compound	symmetry	method	remark	net magnetic moment μ [μB per atom]
Cu$_2$GaBO$_4$	I-4, No. 82	DFT (r2SCAN)	-	0.0
Fe21O23	P1	r2SCAN+U+rVV10	-	0.0
MgHfO3	R3c	hybrid DFT (HSE06)	-	0.0
CdI2-type MgI2	P-3m1	r2SCAN+rVV10	-	0.0
rock-salt LaN	-	DFT (r2SCAN)	-	0.0
ErIrIn	P-62m, No. 189	DFT (r2SCAN)	4f moments left out	0.0
Ag$_2$TeS$_3$	Cc, No. 9	DFT (r2SCAN)	-	0.0